Simulation summary

Calculations on the reaction [C8H18O3P]* + Mo(CO)6 → [C8H18O3P]Mo(CO)5* + CO at a full inhibitor layer of octylphosphonic acid (bound by OctPO3H2 + OH* → PC8H18O3* + H2O; 4.1 per nm²), less one molecule per cell, on a-SiO<sub>2</sub> with an OH site density of 4.1 sites/nm² (1.45 nm² surface unit cell) with optB88-vdW//r2SCAN+rVV10 (remark: not checked against measurements; an unconfirmed saddle; one patch of a glass that a learned potential made; the reference layer relaxed to a lower form; the slab has a lower form) yield a TS energy relative to separated reactants of 1.31 eV and a ΔE‡ (from the adsorbed state) of 2.01 eV. Calculations on the reaction [C3H2N2]H* + MoCl5 → [C3H2N2]MoCl4* + HCl at a full inhibitor layer of imidazole (bound by imidazole → C3H3N2* + ½ H2; 6.1 per nm²) on pristine W(110) (in-plane cell area 1.48 nm², pressure of the gas 10 Pa) with transition-state theory on rev-vdW-DF2//r2SCAN+rVV10 (remark: not checked against measurements; each molecule is taken to wait as the bound ion; with estimated vibrations) yield an E<sub>a</sub> for desorption of the gaseous product (Arrhenius, 400 °C) of 0.39 eV and a log10 of the desorption rate constant of the gaseous product in s⁻¹ at 400 °C of 13.1. With transition-state theory on optB88-vdW//r2SCAN+rVV10, we obtain for the reaction Hf(NMe2)4 → HfC8H24N4(H)* (in which the surface's O-H bond parts, with what it took from the surface in brackets; Hf(NMe2)4 = tetrakis(dimethylamido)hafnium) at a full inhibitor layer of benzotriazole (bound by benzotriazole + OH* → C6H4N3* + H2O; 4.2 per nm²) on amorphous HfO2 with 6.7 OH per nm² (1.19 nm² cell, gas at 10 Pa) (remark: not checked against measurements; one patch of a glass that a learned potential made; the inhibitors move aside, over an unknown barrier; with estimated vibrations) an activation energy of the reaction from the adsorbed state, from the local Arrhenius slope at 250 °C of 2.43 eV, a log10 of the forward rate constant from the adsorbed state (s⁻¹) at 250 °C of -13.5 and a log10 of the reaction probability per impingement at T = 250 °C of -23.2. Calculations on the reaction Ru(tmm)(CO)3 → Ru(tmm)(CO)2* + CO* (Ru(tmm)(CO)3 = tricarbonyl(trimethylenemethane)ruthenium) at a full inhibitor layer of butanoic acid (bound by nPrCOOH → C4H7O2* + ½ H2; 5.6 per nm²) on bare TiN(100) (1.78 nm² cell, gas at 10 Pa) with transition-state theory on rev-vdW-DF2//r2SCAN+rVV10 (remark: not checked against measurements; from a constrained structure, not a true saddle; with estimated vibrations) yield a log10 of the reaction probability per impingement at T = 250 °C of -51.9. Calculations on bis(ethylcyclopentadienyl)ruthenium adsorbed on a full inhibitor layer of CF3C2H4SH (bound by CF3C2H4SH → C3H4SF3* + ½ H2; 5.7 per nm²), less one molecule per cell, on pristine Ru(0001) (1.57 nm² surface unit cell) with transition-state theory on r2SCAN+rVV10 (remark: not checked against measurements; the reference layer relaxed to a lower form; with estimated vibrations) yield a molecular desorption activation energy from the local Arrhenius slope at 250 °C of 0.67 eV, a log10 of the prefactor of molecular desorption in s⁻¹ at 250 °C of 18.2, a log10 of the rate coefficient for molecular desorption in s⁻¹ at 150 °C of 10.2, a log10 of the rate coefficient for molecular desorption in s⁻¹ at 250 °C of 11.7 and a log10 of the rate coefficient for molecular desorption in s⁻¹ at 350 °C of 12.8. Calculations on the reaction C5H9O2* → C5H9O* + O* at a full inhibitor layer of pivalic acid (bound by tBuCOOH → C5H9O2* + ½ H2; 3.4 per nm²) on pristine Cu(111) (1.48 nm² surface unit cell) with r2SCAN+rVV10 (remark: this method missed its lab check on layers' densities and losses; other bonds change too; the products may lie far above their lowest places) yield a ΔE<sub>rxn</sub> to the adsorbed products of 1.45 eV.